compound	theory	remark	binding energy [meV/Å²]	spacing [Å]	interface dipole [eV]
PtS2 on Mo0.5W0.5S2	r²SCAN+rVV10	-	16.1	3.40	0.0124
HfNI on Bi2Te3	r²SCAN+rVV10	-	14.1	3.74	-0.107
PtTe2 on HfNI	r²SCAN+rVV10	-	14.4	3.86	0.136
CdBr<sub>2</sub>/PdS<sub>2</sub> bilayer	r²SCAN+rVV10	-	11.5	3.35	-0.0613
BiOCl/ZrNI bilayer	r²SCAN+rVV10	-	12.8	3.53	-0.0221
HfSe<sub>3</sub>/ZrNCl bilayer	r²SCAN+rVV10	-	13.9	3.44	0.0410
MgI<sub>2</sub>/WSi<sub>2</sub>N<sub>4</sub> bilayer	r²SCAN+rVV10	-	13.4	3.58	0.0389
PbBi<sub>2</sub>Te<sub>4</sub>/PtSTe bilayer	r²SCAN+rVV10	unreliable, as it has next to no gap	14.5	3.65	0.0915
MoSe2 on Sb2Te3	r²SCAN+rVV10	-	15.8	3.60	0.0152
LaOI on phosphorene	r²SCAN+rVV10	-	13.2	3.66	-0.116
Mg(OH)2 on WSe2	r²SCAN+rVV10	-	14.0	2.71	-0.0939
AlOCl/GaGeTe bilayer	r²SCAN+rVV10	-	10.7	3.62	-0.0738